Computed values

## amorphous HfO2 with 6.7 OH per nm², F atom (bonded to Cl, and to Hf of the surface) of intact adsorbed ClF3, coverage 0.84 per nm²
PBEsol ΔSCF on r²SCAN+rVV10 geometries results
remark: its lab check passed, but had no case like this; one small patch, and a learned potential made the glass; at best metastable, as a reacted form is lower; less sure, as electrons probably drifted into a level that the hole pulls down
F 1s core ionization energy (relative to the vacuum level of the surface with no adsorbate, calibrated using one experimental peak): 689.08 eV

## (0001)-oriented α-Al2O3 with its surface hydroxylated to 15.3 bridging OH per nm², F atom (bonded to Zr) of intact adsorbed ZrF4, areal coverage of 0.73 per square nanometer
PBEsol ΔSCF on r²SCAN+rVV10 geometries results
remark: its lab check passed, but had no case like this
F 1s core ionization energy (relative to the vacuum level of the surface with no adsorbate, calibrated using one experimental peak): 687.73 eV

## clean TiN(100) slab, F atom (bonded to Si, and to Ti of the surface; one of 4 alike) of intact adsorbed SiF4, areal coverage of 0.86 per square nanometer
r²SCAN ΔSCF on r²SCAN+rVV10 geometries results
remark: its lab check passed, but had no case like this
Fermi-referenced F 1s XPS binding energy calibrated to a single measured peak: 687.17 eV

## F–Si(100)(2×1) with one Si–F bond per dimer atom, surface F atom (bonded to In of the adsorbate; 1.1 Å below the adsorbate-free surface's top heavy atom) beside reacted InMe3 (split into C2H6FIn (with F from the slab, with no bond to the surface) and CH3 (on Si)), areal coverage of 0.85 per square nanometer
r²SCAN ΔSCF on r²SCAN+rVV10 geometries results
remark: its lab check passed, but had no case like this; other products may be lower
F 1s core ionization energy (relative to the vacuum level of the surface with no adsorbate, calibrated using one experimental peak): 689.37 eV

## O-covered Mo(110) (0.50 ML, threefold sites, 2×1), F atom (bonded to Hf; one of 2 alike) of intact adsorbed HfF4, areal coverage of 0.89 per square nanometer
r²SCAN ΔSCF on r²SCAN+rVV10 geometries results
remark: its lab check passed, but had no case like this
Fermi-referenced F 1s XPS binding energy calibrated to a single measured peak: 684.91 eV

## Ru(0001), with a full layer of H in fcc hollows, F atom (in ClF; bonded to Cl) of reacted ClF3 (split into ClF2 (on Ru) and F (on Ru)), coverage 0.99 per nm²
r²SCAN ΔSCF on r²SCAN+rVV10 geometries results
remark: its lab check passed, but had no case like this; other products may be lower
Fermi-referenced F 1s XPS binding energy calibrated to a single measured peak: 683.22 eV

## β-Si3N4(0001) with 6.0 F and 6.0 NH per nm², surface F atom (bonded to Si; level with the surface's top heavy atom; one of 9 alike)
r²SCAN ΔSCF on r²SCAN+rVV10 geometries results
remark: its lab check passed, but had no case like this
vacuum-referenced F 1s core-level binding energy calibrated against one experimental peak: 691.83 eV

## α-cristobalite SiO2(101) with 4.9 single silanols per nm², F atom (bonded to Nb; accepting an H bond from O; one of 4 alike) of intact adsorbed NbF5, coverage 0.61 per nm²
r²SCAN ΔSCF on r²SCAN+rVV10 geometries results
remark: its lab check passed, but had no case like this
F 1s core ionization energy (relative to the vacuum level of the surface with no adsorbate, calibrated using one experimental peak): 691.48 eV

## OH-terminated amorphous InGaZnO4 (6.9 OH nm⁻²), F atom (bonded to Ga of the surface; accepting an H bond from O) of reacted NF3 (split into FNO (with O from the slab, with no bond to the surface), F (on Ga and Zn) and F (on Ga)), areal coverage of 0.86 per square nanometer
r²SCAN ΔSCF on r²SCAN+rVV10 geometries results
remark: its lab check passed, but had no case like this; one small patch, and a learned potential made the glass; the surface is metastable, as it has a lower form; other products may be lower
F 1s core ionization energy (relative to the vacuum level of the surface with no adsorbate, calibrated using one experimental peak): 689.18 eV

## NiSi(010) (clean surface, Pnma indexing, b = shortest axis), F atom (bonded to C; one of 6 alike) of intact adsorbed hexafluoroacetylacetone (enol), areal coverage of 0.89 per square nanometer
PBEsol ΔSCF on r²SCAN+rVV10 geometries results
remark: its lab check passed, but had no case like this; the thin slab distorts; the surface is metastable, as it has a lower form
Fermi-referenced F 1s XPS binding energy calibrated to a single measured peak: 687.74 eV

## clean RuAl(110) slab, F atom (in F5Mo; bonded to Mo, and to Al of the surface; F-Mo 2.06 Å, F-surface Al 1.84 Å) of reacted MoF6 (split into F5Mo (on Al and Ru) and F (on Al and Ru)), areal coverage of 1.00 per square nanometer
PBEsol ΔSCF on r²SCAN+rVV10 geometries results
remark: its lab check passed, but had no case like this; other products may be lower
Fermi-referenced F 1s XPS binding energy calibrated to a single measured peak: 685.11 eV

## bare cubic TaN(100), distorted, F atom (in CF2; bonded to C; one of 2 alike) of reacted CF4 (split into CF2 (on Ta) and 2 × F (on Ta)), coverage 0.65 per nm²
r²SCAN ΔSCF on r²SCAN+rVV10 geometries results
remark: its lab check passed, but had no case like this; the thin slab distorts; the surface is metastable, as it has a lower form; the slab is probably too thin, so it may be 0.4 eV off; other products may be lower
Fermi-referenced F 1s XPS binding energy calibrated to a single measured peak: 686.73 eV